r2SCAN predicts that Bi₂Ag₂Ca₂Se₃S₃ (Pm) has a theoretical E_g^dir of 1.584 eV.
r2SCAN+D3(BJ) predicts that 1T-ZrTe2 (P-3m1) has an average DOS within approximately ±0.2 eV of the Fermi level of 0.222 states/eV per atom, a Fermi velocity averaged over the Fermi surface of 3.937 10⁵ m/s, a polycrystalline shear modulus in the Voigt-Reuss-Hill approximation of 20.48 GPa, an E_VRH of 49.03 GPa, an elastic stiffness c11 of 75.59 GPa and an elastic stiffness c12 of 15.11 GPa.
OFR2 gives Ta₂Se₃ (P2₁/m) an average DOS within approximately ±0.2 eV of the Fermi level of 0.429 states/eV per atom.
PBEsol predicts that Ti₃NbP₂ (I4mm) has an elastic stiffness c44 of 97.46 GPa, a ν_H of 0.276, a polycrystalline longitudinal sound velocity of 7.338 km s⁻¹, a S-wave velocity of the polycrystalline material of 4.083 km s⁻¹ and a Debye temperature from elastic constants of 555.4 K.
rev-vdW-DF2 predicts that Pt₂TiSSe₅ (P3m1) has a cell volume per atom of 20.9 Å³ per atom.
PET-MAD-S 1.6 (machine-learned potential) predicts that Pd₆NbTa (P6̄m2) (under biaxial strain of -2% in the (112̄0) plane) has a cell volume per atom of 15.0 Å³ per atom.
optB88-vdW predicts that In₂Al₃P₂Sb₃ (Cm) (keeping the Al₃In₂As₂Sb₃ lattice) has a theoretical E_g^dir of 0.567 eV.
PET-OMat-S (machine-learned potential) gives Sn₄PdPt (P4/mmm) (remark: without LO-TO splitting) a top zone-centre optical mode of 151 cm⁻¹.
PBEsol gives As₂O₂Te (I4/mmm) a lowest zone-center optical phonon frequency (negative if imaginary) of -192.9 cm⁻¹.
DD-RSH-CAM gives Ga₃AlP₄ (P3m1) a theoretical E_g^dir of 2.365 eV.
MACE-MPA-0+D3(BJ) (machine-learned potential) predicts that Ca₂SrBaP₂O (I4mm) has a cell volume per atom of 24.1 Å³ per atom.
HSE12 predicts that Pb2Zn2S3Te (Amm2) has a theoretical E_g^dir of 2.072 eV.